Simulation summary

bixbyite In2O3 [Ia-3], zinc–hydrogen complex (Zn_In–H_i), charge +1, spin 1/2, on the In site with 6 O at a mean 2.19 Å, about C1 symmetry, nucleus: In with 6 O at 2.13 to 2.29 Å, 4.79 Å from the atom with the most spin; HSE06 (remark: the isotropic part lacks core polarization); isotropic hyperfine coupling constant a_iso for ¹¹⁵In: -45.5 MHz; b(¹¹⁵In) (A∥ = a + 2b): 1.46 MHz